DFT results

K2BiRuO6 (Fm-3m) by r²SCAN → N(E) within ~0.2 eV of EF 0.515 states/eV per atom, spin polarization around the Fermi energy 86.61 %, VRH shear modulus G 52.96 GPa, Young's modulus (Voigt–Reuss–Hill average) 120.7 GPa, elastic stiffness coefficient c11 189.6 GPa, elastic stiffness coefficient c12 -11.12 GPa
L12 TiPt3 (Pm-3m) by vdW-DF3-opt2 (remark: doubtful) → N(E) within ~0.2 eV of EF 0.463 states/eV per atom, average electron speed at the Fermi level 2.369 10⁵ m/s
TiZrW2C4 (P2/m) by GGA-PBEsol → N(E) within ~0.2 eV of EF 0.298 states/eV per atom, VRH shear modulus G 218.3 GPa, Young's modulus (Voigt–Reuss–Hill average) 533.0 GPa, Poisson's ratio from the Hill-averaged bulk and shear moduli 0.221, aggregate compressional wave velocity VP 7.514 km/s, transverse acoustic velocity vT in polycrystalline form 4.497 km/s
NiAs-type molybdenum mononitride (P63/mmc), +1.8% [11-20]/[1-100] shear strain by MGGAC → N(E) within ~0.2 eV of EF 0.464 states/eV per atom, average electron speed at the Fermi level 6.970 10⁵ m/s